{"formula": "C4H7I2NS2", "sg": "Cc, monoclinic", "case": "at 10 gigapascals", "xc": "rVV10", "lowest optical phonon frequency at Γ (imaginary shown as negative) [1/cm]": 47.34}
{"formula": "fcc Fe", "sg": "Fm-3m", "observed": "Fe (fcc, Fm-3m): saturation moment per atom = 2.5 μB (film, metastable fcc, epitaxial, high-spin, lattice constant 3.65 A)", "xc": "MS2", "total magnetic moment per atom [Bohr magnetons per atom]": 2.71}